Calculated properties

With TASK, we obtain for BeZnTe2 (Pmn21) a theoretical largest energy gap near the Fermi level of 3.036 eV and a theoretical ε(lowest unoccupied) − ε(highest occupied) of 3.036 eV.